DFT results

Formula  Symmetry  Functional  Computed band-gap energy [eV]
LiGaSTe  Cc, No. 9  HSE  3.04